Task: estimate the HSE06 with spin-orbit coupling result for K2Zn2SbP (Pmm2).
Answer: HSE06 conduction-band-edge Rashba constant 0.14 eV Å, single-axis share of the spin texture at the conduction band minimum in HSE06 94 %, overall single-axis fraction of the CBM spin texture (HSE06) 94 %, valley splitting energy at the top of the valence band with the HSE06 hybrid functional 0.000 meV and direct–fundamental bandgap difference ΔE<sub>g</sub> in HSE06 with SOC 0.09 eV

Q: What does HSE06 with spin-orbit coupling give for SrCaZnBiAs (Cmc2<sub>1</sub>)?
A: The HSE06 conduction-band-edge Rashba constant is 1.76 eV Å, the single-axis share of the spin texture at the conduction band minimum in HSE06 is 100 %, the overall single-axis fraction of the CBM spin texture (HSE06) is 100 %, the valley splitting energy at the top of the valence band with the HSE06 hybrid functional is 0.000 meV and the direct–fundamental bandgap difference ΔE<sub>g</sub> in HSE06 with SOC is 0.03 eV.